Calculated properties

| Crystal | Space group | System | Method | Lattice constant a [Å] | Lattice constant b [Å] | Lattice constant c [Å] | Density [g/cm³] | Mean distance to the nearest neighbour [Å] | Shortest distance from Si to its first shell of neighbours [Å] |
|---|---|---|---|---|---|---|---|---|---|
| monoclinic Sn₂Ge₃Si₇ | Cm | ε_[001] = +3%, uniaxial | r²SCAN | 20.90 | 3.932 | 6.793 | 3.879 | 2.435 | 2.381 |